| Crystal | System | Functional | Remark | κph at room temperature for a 20 nm phonon-boundary scattering length [W m⁻¹ K⁻¹] | κph at room temperature for a 100 nm phonon-boundary scattering length [W m⁻¹ K⁻¹] | κph at room temperature for a 1000 nm phonon-boundary scattering length [W m⁻¹ K⁻¹] |
|---|---|---|---|---|---|---|
| 4H-carborundum | molybdenum dopant on a carbon site, 4H phase, 1×10²⁰ cm⁻³ of off-center Mo_C(h) in the +2 charge state, akin to a vacancy-interstitial complex, without electron-phonon scattering, orientationally averaged | HSE06 (partly with r²SCAN force constants) + T-matrix and Boltzmann transport | the same calculation in r2SCAN missed its lab check on dopants that give free carriers; the defect's scattering is probably a little low; from a small supercell, whose images affect the defect strongly | 20.7 | 36.9 | 56.5 |